compound & space group & case & method & remark & conduction band minimum below the vacuum level [eV] & expt. \\
\hline
AlSiO$_3$ & - & (10-10)-oriented film, thickness: approx. 8 Å, indexing: ordered cell, substitution: Te for outermost O & DFT-HSE06 & - & 2.63 & - \\
CaCuBi & P6$_3$mc, #186 & (10-10) face, 8.0 Å thick & DFT-HSE06 & doubtful & 3.84 & - \\
MgCu$_2$SiSe$_3$Te & Cm, #8 & (010) face, 8.2 Å thick & r²SCAN+SOC & - & 3.66 & - \\
NaIBr$_2$ & P6$_3$/mmc, #194 & (11-20) face, 4.6 Å thick & DFT-HSE06 & - & 4.15 & - \\
Cd$_2$ZnSeTe$_2$ & I-4m2, #119 & (100) face, 8.8 Å thick & HSEsol & - & 3.75 & - \\
SnO2 & P-3m1 & sheet, 2 layers & HSE06@PBE & - & 5.55 & SnO2 (P42/mnm): electron affinity 4.45 eV \\
Cs$_2$Li$_3$Br$_5$ & C2/m, #12 & (010) face, 6.5 Å thick & DFT-r2SCAN & - & 1.21 & - \\
Be2Zn3SSe4 & Cm & (010) surface, 5.7 Å film & DFT-r2SCAN & - & 3.64 & - \\
GaAlSe$_3$ & - & nanosheet & HISS & - & 3.78 & - \\
Sr$_3$As$_2$ & Immm, #71 & (010) face, 6.0 Å thick & r²SCAN+rVV10 & - & 2.49 & - \\
Bi3Sb3S2Te7 & P1 & sheet, 1 layer & mTASK & doubtful & 3.63 & - \\
Pb4CdS3Se2 & I4mm & (100) surface, 4.2 Å film & DFT-r2SCAN & - & 3.23 & - \\
Mg$_2$HgS$_3$ & Fdd2, #43 & (010) face, 18.2 Å thick & optB88-vdW & - & 4.60 & - \\
ScGaAl$_2$O$_6$ & P-3m1, #164 & (10-10) face, 5.4 Å thick & DFT-r2SCAN & - & 3.83 & - \\
Hf2ZrS2Se4 & - & neutral S-on-Se antisite (next to 2 Hf and 1 Zr) in a sheet, 27-atom cell & TASK & - & 4.71 & - \\
PbSn4SeTe4 & I4/mmm & (100) surface, 4.4 Å film & DFT-HSE06 & - & 3.47 & - \\
Sb$_2$STe$_2$ & R-3m, #166 & nanosheet, 1L & r²SCAN+rVV10 & - & 4.20 & - \\
ramsdellite-type TiO$_2$ & - & (100) face, 4.7 Å thick & DFT-r2SCAN & - & 4.69 & TiO2 (phase not stated): electron affinity 4.2 eV (approximate, solar cell photoanode) \\
SrSiO3 & Pna21 & (010) surface, 16.9 Å film & DFT-r2SCAN & - & 1.16 & - \\
PbSnSe$_2$ & P4/nmm, #129 & (100) face, 8.7 Å thick & HISS & - & 3.55 & - \\
HgZnS$_2$ & - & (100)-oriented film, thickness: approx. 10 Å, indexing: ordered cell, substitution: Se for outermost S & DFT-PBEsol & - & 4.43 & - \\
Sn$_2$ZnO$_3$ & Pmmn, #59 & nanosheet, 2L & SOGGA & - & 2.96 & - \\
InTeS2 & R-3m & (11-20) surface, 3.8 Å film & HSEsol & doubtful & 5.31 & - \\
SrPO$_3$F & P2$_1$/c, #14 & (001) face, 10.3 Å thick & DFT-HSE06 & - & 1.34 & - \\
Na$_2$TlPS$_4$ & I-42m, #121 & (100) face, 10.6 Å thick & HISS+SOC & - & 3.11 & - \\
PbZnSeTe & - & indium-for-lead substitution in a sheet, 1 out of 9 & HISS & doubtful & 5.19 & - \\
Hf2S3Se & - & sheet & HSEsol & - & 4.93 & - \\
PbRuTeO$_6$ & P312, #149 & (11-20) face, 7.9 Å thick & DFT-HSE06 & - & 5.89 & - \\
CsTlZn$_2$Sb$_2$ & P-3m1, #164 & (11-20) face, 11.3 Å thick & DFT (LDA) & - & 3.22 & - \\
LaNbO$_4$ & P2/c, #13 & (010) face, 11.3 Å thick & DFT-PBEsol & - & 3.39 & - \\
YAsSe & Pnma & (010) surface, 3.9 Å film & WC & - & 4.97 & - \\
Cs$_2$PdS$_2$ & Immm, #71 & (010) face, 18.4 Å thick & mTASK & - & 2.06 & - \\